DFT results

Formula & Space group & System & Method & Result \\
\hline
ReRa$_{2}$AgS$_{4}$O$_{2}$ & No. 139 & - & DFT-r2SCAN & density of states within about 0.4 eV of the Fermi level 0.326 states/eV per atom \\
tetragonal Ta$_{4}$FeZn & P4/mcc & $\mathrm{Fe_{Zn}}^{×}$, 24-atom cell & DFT-PBEsol & density of states within about 0.4 eV of the Fermi level 1.073 states/eV per atom \\
tetragonal Au$_{2}$AgSn & P4/mmm & $\mathrm{Cd_{Ag}}$, 1 in 8 & r²SCAN+SOC & density of states within about 0.4 eV of the Fermi level 0.292 states/eV per atom \\
EuRhAl4Si2 & P4/mmm & - & HISS & density of states within about 0.4 eV of the Fermi level 0.182 states/eV per atom; spin polarisation near the Fermi level 4.78 %; largest spin moment on one atom 6.941 μB \\
Sc4RhNi2 & R-3m & - & WC & density of states within about 0.4 eV of the Fermi level 0.697 states/eV per atom \\
tetragonal Hf$_{2}$MnRh & P4/mmm & $\mathrm{Mn_{Rh}}^{×}$, 32-atom cell & r²SCAN+rVV10 & density of states within about 0.4 eV of the Fermi level 0.558 states/eV per atom \\
tetragonal USiS & P4/nmm & $\mathrm{V_{Si}}^{×}$, 24-atom cell & BEEF-vdW & density of states within about 0.4 eV of the Fermi level 1.591 states/eV per atom; spin polarisation near the Fermi level 64.19 %; net spin moment of the cell 16.27 μB; largest spin moment on one atom 1.959 μB \\
β-dichromium nitride & P$\bar{3}$1m & $\mathrm{Ti_{Cr}}$, 1 in 18 & vdW-DF-cx & density of states within about 0.4 eV of the Fermi level 1.030 states/eV per atom \\
tetragonal SrRh$_{2}$P$_{2}$ & I4/mmm & $\mathrm{P_{i}}^{×}$, 25-atom cell & optB86b-vdW & density of states within about 0.4 eV of the Fermi level 0.636 states/eV per atom \\
tetragonal TiAg$_{2}$ & P4/nmm & - & DFT-PBEsol & density of states within about 0.4 eV of the Fermi level 0.520 states/eV per atom \\
MoPd7 & Fmmm & Zn substituting for Pd (next to 2 Mo and 10 Pd), 1 in 28 & r²SCAN+SOC & density of states within about 0.4 eV of the Fermi level 0.891 states/eV per atom \\
monoclinic HfTiSe$_{3}$Te & P2$_{1}$/m & $\mathrm{Te_{Hf}}^{×}$, 24-atom cell & rVV10 & density of states within about 0.4 eV of the Fermi level 0.392 states/eV per atom \\